Simulation summary

| crystal | symmetry | system | functional | result |
|---|---|---|---|---|
| VS2 | R3m | lattice parameters set to TaS2 values | vdW-DF-cx | net moment 0.25 μB per atom |
| Ga4Al2PSb5 | R3 | under biaxial strain of -3% in the (10-10) plane | r²SCANh | calculated smallest direct gap 0.636 eV |